crystal	system	functional	remark	quadrupole coupling C_Q of ⁷¹Ga [MHz]	field-gradient asymmetry η
low-density a-InGaZnO₄ model with ρ = 5.53 g·cm⁻³	Ga atom (bonded to 4 O and 1 H; to 4 O without the defect; 1.96 Å from the defect) at interstitial H (charge -1; as H on metal; nearest metals Zn at 1.6 Å, Ga at 2.0 Å, Zn at 3.0 Å, Zn at 3.1 Å and In at 3.2 Å)	DFT-r2SCAN	such values missed their lab check; a learned potential made the glass; usually not the lowest form at this charge	-23.2	0.46